Calculated properties

With HSE06-D3(BJ)//r2SCAN+rVV10, we obtain for the reaction Al* + 3 CH3OH(g) → Al vacancy holding 3 H + Al(OCH3)3(g) at a top Al atom (originally bonded to 3 O) on bare amorphous Al2O3 (1.11 nm² cell) (remark: r2SCAN+rVV10 missed its lab check on which materials etch; one patch of a glass that a learned potential made) an overall reaction energy per removed atom of -0.99 eV.
Calculations on the etch reaction AlF3(s) + NH3(g) → AlF2(NH2)(g) + HF(g) of bulk AlF3 crystal (R-3c) with ωB97M-V//r2SCAN+rVV10 (remark: only r2SCAN+rVV10 has a lab check's verdict) yield an overall reaction energy per removed atom of 4.07 eV.
With RPBE//r2SCAN+rVV10, we obtain for the reaction In* + 3 F* + SiBr4(g) → In vacancy + InF2Br(g) + SiFBr3(g) at a top In atom (originally bonded to 6 F) on (01-12) facet of InF3 (1.17 nm² cell) (remark: r2SCAN+rVV10 missed its lab check on which materials etch) an overall reaction energy per removed atom of 2.05 eV.
With HSE06-D3(BJ)//r2SCAN+rVV10, we obtain for the etch reaction CaF2(s) + CH4(g) → CaF(CH3)(g) + HF(g) of bulk CaF2 crystal (Fm-3m) (remark: only r2SCAN+rVV10 has a lab check's verdict) an overall reaction energy per removed atom of 7.21 eV.
Calculations on the reaction Hf* + 4 F* + 4 HNMe2(g) → Hf vacancy + Hf(NMe2)4(g) + 4 HF(g) at a top Hf atom (originally bonded to 5 F and 1 O) on amorphous HfO2 with 6.7 F per nm² (1.19 nm² cell) with RPBE//r2SCAN+rVV10 (remark: r2SCAN+rVV10 missed its lab check on which materials etch; one patch of a glass that a learned potential made; the surface is metastable, as it has a lower form) yield an overall reaction energy per removed atom of 6.73 eV.
With RPBE//r2SCAN+rVV10, we obtain for the reaction Hf* + 4 F* + 4 HCOOH(g) → Hf vacancy + Hf(HCOO)4(g) + 4 HF(g) at a top Hf atom (originally bonded to 6 F) on (100) facet of HfF4 (1.52 nm² cell) (remark: r2SCAN+rVV10 missed its lab check on which materials etch) an overall reaction energy per removed atom of 2.51 eV.
With r2SCAN+rVV10, we obtain for the reaction Zn* + 2 F* + en(g) → Zn vacancy + ZnF2(en)(g) (en = ethylenediamine) at a top Zn atom (originally bonded to 4 F and 1 O) on fluorinated (10-10) facet of wurtzite-phase ZnO carrying 11.9 F per square nanometre (1.34 nm² cell) (remark: not checked against measurements; the surface is metastable, as it has a lower form) an overall reaction energy per removed atom of 1.05 eV.
Calculations on the reaction Hf* + 4 F* + 2 HBr(g) → Hf vacancy + HfF2Br2(g) + 2 HF(g) at a top Hf atom (originally bonded to 6 F) on amorphous HfF4 (1.39 nm² cell) with HSE06-D3(BJ)//r2SCAN+rVV10 (remark: r2SCAN+rVV10 missed its lab check on which materials etch; one site of one small amorphous model) yield an overall reaction energy per removed atom of 2.94 eV.